Simulation summary

At the PET-OMAD-S (machine-learned potential) level, NbTa4PtAl2 in Pm, No. 6 shows a lowest zone-center optical phonon frequency (negative if imaginary) of 77.44 1/cm.